DFT results

Crystal	Space group	Case	Functional	Remark	Fermi contact hyperfine coupling of ⁵³Cr [MHz]	⁵³Cr dipolar hyperfine coupling A_dip (A∥ = A_iso + 2A_dip) [MHz]
zinc-blende GaAs	F-43m	Cr(Ga), charge 0, spin 3/2, about C3v symmetry, nucleus: Cr with 4 As at 2.46 to 2.47 Å, part of the defect and with the most spin	r²SCAN on HSE06 geometries	transition-metal guests' couplings missed their lab check; the orbital term is left out, and may be large; in a test radical the isotropic part was over 25% off the all-electron value	1.96	-3.62